First-principles data

Within DFT-HSE06, orthorhombic Pd-Au-Al compound Pd6AuAl2 (No. 69) is found to have a density of states within about 0.2 eV of the Fermi level of 0.276 states/eV per atom.